Calculated properties

- C13H13CuKN2O3S (P-1): r2SCAN+rVV10 elastic constant (C45) -2.0 GPa, elastic constant (C46) 0.0 GPa, elastic constant (C56) 0.4 GPa
- PbRb2O2 (P-1, No. 2): r2SCAN+rVV10 elastic constant (C44) 10.6 GPa, elastic constant (C55) 15.0 GPa, elastic constant (C66) 12.3 GPa, elastic constant (C14) -0.1 GPa, elastic constant (C15) 1.5 GPa, elastic constant (C16) -1.7 GPa
- VMn2O5 (C2/c, No. 15): r2SCAN+U elastic constant (C11) 239 GPa, elastic constant (C12) 105 GPa, elastic constant (C13) 71.4 GPa, elastic constant (C22) 178 GPa, elastic constant (C23) 64.7 GPa, elastic constant (C33) 150 GPa
- Ca6InO8 (Fm-3m): DFT (r2SCAN) elastic constant (C11) 191 GPa, elastic constant (C12) 62.4 GPa, elastic constant (C44) 60.5 GPa
- Rb4Ge3B6O17 (Cc, No. 9): DFT (r2SCAN) elastic constant (C11) 96.3 GPa, elastic constant (C12) 22.8 GPa, elastic constant (C13) 7.5 GPa, elastic constant (C22) 104 GPa, elastic constant (C23) 20.3 GPa, elastic constant (C33) 88.4 GPa
- MnCaO3 (P6322, No. 182): r2SCAN+U elastic constant (C11) 174 GPa, elastic constant (C12) 86.0 GPa, elastic constant (C13) 54.9 GPa, elastic constant (C33) 321 GPa, elastic constant (C44) 55.4 GPa
- TiLi2S3 (C2/m, No. 12): DFT (r2SCAN) elastic constant (C44) 29.6 GPa, elastic constant (C55) 30.2 GPa, elastic constant (C66) 43.1 GPa, elastic constant (C15) 2.4 GPa, elastic constant (C25) 1.9 GPa, elastic constant (C35) 0.9 GPa
- InYSr2Te5 (Cmc21, No. 36): r2SCAN+rVV10 elastic constant (C11) 74.4 GPa, elastic constant (C12) 17.9 GPa, elastic constant (C13) 26.7 GPa, elastic constant (C22) 53.1 GPa, elastic constant (C23) 24.8 GPa, elastic constant (C33) 53.5 GPa
- V2SrF6 (P-31m, No. 162): r2SCAN+U elastic constant (C11) 94.0 GPa, elastic constant (C12) 60.9 GPa, elastic constant (C13) 63.1 GPa, elastic constant (C33) 82.0 GPa, elastic constant (C44) 36.7 GPa, elastic constant (C15) 5.8 GPa
- P2Se7 (P-1, No. 2): r2SCAN+rVV10 elastic constant (C11) 24.7 GPa, elastic constant (C12) 8.7 GPa, elastic constant (C13) 9.2 GPa, elastic constant (C22) 46.3 GPa, elastic constant (C23) 9.6 GPa, elastic constant (C33) 20.0 GPa
- ScPt2Ga (P63/mmc): DFT (r2SCAN) elastic constant (C11) 233 GPa, elastic constant (C12) 158 GPa, elastic constant (C13) 117 GPa, elastic constant (C33) 236 GPa, elastic constant (C44) 48.4 GPa
- Al5TiMg2 (I4/mmm, No. 139): DFT (r2SCAN) elastic constant (C11) 155 GPa, elastic constant (C12) 53.6 GPa, elastic constant (C13) 48.5 GPa, elastic constant (C33) 145 GPa, elastic constant (C44) 31.8 GPa, elastic constant (C66) 86.6 GPa